First-principles data

A Zn atom (bonded to 4 O; 3.42 Å from the defect) at interstitial H (charge -1; as H on metal; nearest metals Zn at 1.7 Å, Ga at 1.8 Å, Zn at 3.1 Å, Zn at 3.2 Å and Ga at 3.2 Å) in amorphous ternary oxide containing gallium and zinc in a mole ratio of 1 to 1 was studied in r2SCAN (remark: not checked against measurements; a learned potential made the glass; usually not the lowest form at this charge; without the cell's charged background, about 0.2 eV higher per unit of positive charge; with the core hole its sign may differ), where its initial-state Zn 1s binding-energy shift (relative to its element's mean in the defect-free film) equals 0.05 eV and its initial-state Zn 1s binding-energy shift (relative to the same atom without the defect) equals -0.04 eV. Within LAK on r2SCAN geometries, crystalline InAlP2 (P-4m2) with 6.8×10²⁰ cm⁻³ of Sn impurities at 6.25% In-site occupancy (periodically doped ordered alloy, neutral impurities, r2SCAN cell parameters from before doping, excluding SOC) (remark: not checked against measurements; its carriers are neither clearly free nor bound) is found to have a theoretical mean energy of the majority-spin impurity band in the gap (above the valence band edge) of 2.19 eV, a theoretical bottom of the majority-spin impurity band in the gap (above the valence band edge) of 1.99 eV, a theoretical top of the majority-spin impurity band in the gap (above the valence band edge) of 2.26 eV, a filling of the majority-spin impurity band in the gap of 94 %, a share on Sn of the majority-spin impurity band in the gap of 28 % and a share on Sn's neighbors of the majority-spin impurity band in the gap of 41 %. An O atom (neighbours Zn at 1.93 Å (which has 4 O), Zn at 1.95 Å (4 O), Zn at 1.98 Å (4 O), In at 2.29 Å (6 O)) in amorphous In-Zn oxide (In:Zn = 1:1) (defect-free, quenched sample 5, 1 eV broadening, energy scale calibrated to ZnO's measured peak) was studied in LAK with a full core hole on r2SCAN geometries (remark: not checked against measurements; a learned potential made the glass), where its peak cross-section of the O K-edge absorption (1st of 4 peaks) equals 0.82 Mb, its peak cross-section of the O K-edge absorption (2nd of 4 peaks) equals 1.00 Mb, its peak cross-section of the O K-edge absorption (3rd of 4 peaks) equals 0.59 Mb and its peak cross-section of the O K-edge absorption (4th of 4 peaks) equals 0.44 Mb. Within RPBE, the (21-31) twin in hcp Ru with Si atoms at the boundary (GB solute coverage = 1.07 atoms nm⁻²) (remark: the same calculation in r2SCAN missed its lab check) is found to have a segregation energy from its most stable site in bulk Ru (negative if bound) (most stable site) of -1.08 eV.